Computed values

Formula & Space group & Theory & Result & experimental value \\
\hline
Cr₂F₅ & C2/c & r2SCAN+rVV10 & density 3.81 g/cm³; energy above competing phases 38 meV/atom; cohesive energy 4.65 eV/atom & - \\
Ga5As3Te3 & Pc & r2SCAN+rVV10 & density 5.51 g/cm³; energy above competing phases 13 meV/atom; cohesive energy 3.28 eV/atom & - \\
orthorhombic Sr₂SiO₄ & - & r2SCAN meta-GGA & density 4.56 g/cm³; energy above competing phases 6 meV/atom; cohesive energy 6.09 eV/atom & density = 4.5 g/cm³ (orthorhombic, 298 K) \\
La₃Ir₂ & R3̄ & r2SCAN meta-GGA & density 9.97 g/cm³; energy above competing phases 10 meV/atom; cohesive energy 5.94 eV/atom; states at Fermi level 0.80 per eV per atom & - \\
Fe₅Ge₂ & R3̄m & r2SCAN meta-GGA & density 8.20 g/cm³; energy above competing phases 51 meV/atom; cohesive energy 4.46 eV/atom; states at Fermi level 0.45 per eV per atom & - \\
Na₂ZnBr₄ & Pnma & r2SCAN+rVV10 & density 3.56 g/cm³; energy above competing phases -2 meV/atom; cohesive energy 2.87 eV/atom & - \\
LaAu₃Zn₂ & P6/mmm & r2SCAN meta-GGA & density 12.01 g/cm³; energy above competing phases 102 meV/atom; cohesive energy 3.37 eV/atom; states at Fermi level 0.46 per eV per atom & - \\
Ga₁₁RuSe₃₀ & P1 & r2SCAN+rVV10 & density 5.14 g/cm³; energy above competing phases 76 meV/atom; cohesive energy 3.30 eV/atom & - \\
Ba₂YInTe₅ & Cmc2₁ & r2SCAN+rVV10 & density 5.66 g/cm³; energy above competing phases -9 meV/atom; cohesive energy 4.22 eV/atom & - \\
NdNi2Sb2 & I4/mmm & r2SCAN meta-GGA & density 8.37 g/cm³; energy above competing phases 44 meV/atom; states at Fermi level 0.35 per eV per atom & - \\
SrAg₂Al₃ & P6/mmm & r2SCAN meta-GGA & density 5.27 g/cm³; energy above competing phases -25 meV/atom; cohesive energy 3.35 eV/atom; states at Fermi level 0.26 per eV per atom & - \\
Sc₂CSe & R3̄m & HSE06 hybrid DFT & density 4.63 g/cm³; energy above competing phases 8 meV/atom & - \\
NaY(SO₄)₂ & I4̄ & r2SCAN meta-GGA & density 3.84 g/cm³; energy above competing phases 58 meV/atom; cohesive energy 5.01 eV/atom & NaY(SO4)2 (monoclinic, P21/m): density = 3.311 g/cm³ (X-ray density, powder XRD) \\
ZrTi₁₆Fe₁₅ & Fm3̄m & r2SCAN meta-GGA & density 6.31 g/cm³; energy above competing phases 68 meV/atom; cohesive energy 4.85 eV/atom; states at Fermi level 0.56 per eV per atom & - \\
HfCu₅Al₇ & Imm2 & r2SCAN meta-GGA & density 6.23 g/cm³; energy above competing phases 9 meV/atom; cohesive energy 4.23 eV/atom; states at Fermi level 0.22 per eV per atom & - \\
MgCdZn2O4 & Pm & r2SCAN meta-GGA & density 5.36 g/cm³; energy above competing phases 70 meV/atom; cohesive energy 3.94 eV/atom & - \\
murdochite-type Ni₆MnO₈ & Fm3̄m & r2SCAN meta-GGA & density 6.24 g/cm³; energy above competing phases 7 meV/atom; cohesive energy 4.94 eV/atom & - \\
TaIrZn & Cmcm & r2SCAN meta-GGA & density 15.49 g/cm³; energy above competing phases -7 meV/atom; cohesive energy 6.02 eV/atom; states at Fermi level 0.41 per eV per atom & - \\
ZrCuSiAs & P4/nmm & r2SCAN meta-GGA & density 6.62 g/cm³; energy above competing phases 14 meV/atom; cohesive energy 4.96 eV/atom; states at Fermi level 0.15 per eV per atom & - \\
U₂Pt₂Cd & P4/mbm & r2SCAN meta-GGA & density 14.39 g/cm³; energy above competing phases -28 meV/atom; cohesive energy 5.38 eV/atom; states at Fermi level 0.90 per eV per atom & - \\
Fe₄Co₃ & R3̄m & r2SCAN meta-GGA & density 8.33 g/cm³; energy above competing phases 89 meV/atom; cohesive energy 4.80 eV/atom; states at Fermi level 0.47 per eV per atom & - \\
LaGaOS₂ & Pbcm & r2SCAN+rVV10 & density 5.23 g/cm³; energy above competing phases -36 meV/atom; cohesive energy 5.45 eV/atom & - \\
La₃SbSe₂ & Immm & r2SCAN+rVV10 & density 6.35 g/cm³; energy above competing phases 8 meV/atom; cohesive energy 5.50 eV/atom; states at Fermi level 0.49 per eV per atom & - \\
Sc₂In₄O₉ & P3̄c1 & r2SCAN meta-GGA & density 6.18 g/cm³; energy above competing phases 41 meV/atom; cohesive energy 5.34 eV/atom & - \\